Calculated properties

YSc3In2P2N4 [#12] by DFT (LDA) (remark: doubtful: it includes the strain energy of another functional's geometry) -> formation energy -1.1 eV/atom
PtNiGeSi(1 0 0) surface [#31], 7.1 Å slab by WC -> workfunction 4.6 eV